Crystal  Space group  Functional  V/N [Å³/atom]
Sr$_{5}$PtCd$_{2}$ intermetallic  Fmmm, orthorhombic  r2SCAN  36.1